DFT results

| formula | case | functional | remark | result |
|---|---|---|---|---|
| polar orthorhombic (Pca21) ZrO2 with In on 3.12% of the cation sites and Nb on 3.12% of the cation sites | stress-free, one quasi-random Zr30InNbO64 cell, single domain, axis 1 the long one and 3 along the polarization as counted from fluorite | r2SCAN+rVV10 | not checked against measurements | elastic stiffness C<sub>11</sub> 364 GPa; elastic stiffness C<sub>22</sub> 383 GPa; elastic stiffness C<sub>33</sub> 370 GPa; elastic stiffness C<sub>23</sub> 125 GPa; elastic stiffness C<sub>13</sub> 106 GPa; elastic stiffness C<sub>12</sub> 141 GPa |
| Mg/Hf co-substituted wurtzite GaN with cation-site fractions of 16.7% Mg and 16.7% Hf | no applied stress, one SQS realization with cell contents Ga<sub>32</sub>Mg<sub>8</sub>Hf<sub>8</sub>N<sub>48</sub>, uniformly poled (one domain) | DFT (PBEsol) | not checked against measurements | elastic stiffness C<sub>11</sub> 271 GPa; elastic stiffness C<sub>12</sub> 126 GPa; elastic stiffness C<sub>13</sub> 108 GPa; elastic stiffness C<sub>33</sub> 239 GPa; elastic stiffness C<sub>44</sub> 74 GPa |